Calculated properties

| compound | symmetry | system | theory | remark | relaxation volume [Å³] |
|---|---|---|---|---|---|
| TaB2 | P6/mmm | F migration by the interstitial mechanism, at the highest saddle for diffusion in three dimensions, F next to 2 B | r2SCAN | the real crystal is probably full of vacancies, unlike this ideal one; rough, from a coarse k-mesh | 16.4 |